BaLa2S4 (Pnma) by r²SCAN+rVV10 -> 5p orbital population per Ba atom (occupied states) 6.0, barium 5p band centre (filled states only, valence band top at zero) -11.89 eV, 5d orbital population per La atom (occupied states) 1.8, 4f orbital population per La atom (occupied states) 0.2, lanthanum 4f band centre (filled states only, valence band top at zero) -0.96 eV, 3p orbital population per S atom (occupied states) 4.9
C2H6N6O2 (Cc) by r²SCAN+rVV10 -> 2p orbital population per C atom (occupied states) 2.2, carbon 2p band centre (filled states only, valence band top at zero) -5.47 eV, 1s orbital population per H atom (occupied states) 0.5, hydrogen 1s band centre (filled states only, valence band top at zero) -7.49 eV, 2p orbital population per O atom (occupied states) 4.5, oxygen 2p band centre (filled states only, valence band top at zero) -3.40 eV
Au1 Pd1 Pt1 Zn1 (F-43m) by r²SCAN -> 3d orbital population per Zn atom (occupied states) 10, Zn 3d-band center vs. E_F (occupied states) -7.22 eV
BaPd2InGe (P4/nmm) by r²SCAN -> 5p orbital population per In atom (occupied states) 2.1, In 5p-band center vs. E_F (occupied states) -2.81 eV, 4s orbital population per Ge atom (occupied states) 1.6, Ge 4s-band center vs. E_F (occupied states) -8.68 eV, 4p orbital population per Ge atom (occupied states) 3.0, Ge 4p-band center vs. E_F (occupied states) -2.89 eV
C10H20N4O6 (P21/c) by r²SCAN+rVV10 -> 2p orbital population per C atom (occupied states) 2.5, carbon 2p band centre (filled states only, valence band top at zero) -5.38 eV, 1s orbital population per H atom (occupied states) 0.6, hydrogen 1s band centre (filled states only, valence band top at zero) -5.68 eV, 2p orbital population per O atom (occupied states) 4.6, oxygen 2p band centre (filled states only, valence band top at zero) -3.72 eV
Ga1 Ir5 Sc4 (P4/mmm) by r²SCAN -> 4p orbital population per Ga atom (occupied states) 2.3, Ga 4p-band center vs. E_F (occupied states) -4.86 eV
Cl1 Gd1 O4 Se1 (C2/m) by r²SCAN -> 5d orbital population per Gd atom (occupied states) 1.1, gadolinium 5d band centre (filled states only, valence band top at zero) -3.59 eV, 4f orbital population per Gd atom (occupied states) 7.1, gadolinium 4f band centre (filled states only, valence band top at zero) -3.39 eV, 4p orbital population per Se atom (occupied states) 1.4, selenium 4p band centre (filled states only, valence band top at zero) -6.60 eV
C11H17Cl3O4 (P2_1) by r²SCAN+rVV10 -> 3p orbital population per Cl atom (occupied states) 5.0, chlorine 3p band centre (filled states only, valence band top at zero) -2.75 eV